* a-InGaZnO4 obtained at a quenching rate of 3 K ps⁻¹, O atom (bonded to 1 In, 2 Ga and 1 Zn at 1.87 to 2.24 Å), pristine, quenched model 8: HSE06 on r2SCAN geometries (remark: such values missed their lab check; a learned potential made the glass) ¹⁷O quadrupolar coupling constant C_Q -2.15 MHz